Computed values

At the r²SCAN+rVV10 level, the (210) facet of rubidium silver cadmium telluride (RbAgCdTe$_2$) (Pnma) shows a surface energy of 0.42 J/m².
According to r²SCAN+rVV10, the K-In-Ga-Sn compound K$_2$InGaSn$_4$ (Cc) has a shear modulus of 29 GPa and a Young's modulus of 69 GPa.
At the DFT-r2SCAN level, the Mn-Fe-Bi compound Mn$_5$FeBi$_6$ (R-3) shows a shear modulus of 27 GPa and a Young's modulus of 69 GPa.
At the r²SCANh level, rubidium hafnium tantalum oxide (RbHf$_2$TaO$_7$) (Pnma) shows a theoretical band gap of 5.76 eV.